First-principles data

cubic perovskite CaHfO₃ in Pm3̄m, at a pressure of 3 GPa by r2SCAN meta-GGA → mean electron mass 0.51 m_e
trigonal In₂GaAl₃N₆ in P31m by RPBE → mean electron mass 0.18 m_e
α-BiB₃O₆, +0.75% isotropic strain within the (100) plane by DFT (PBEsol) → mean electron mass 0.96 m_e
cubic SnSiO₄ in F4̄3m by mBJ → mean electron mass 0.56 m_e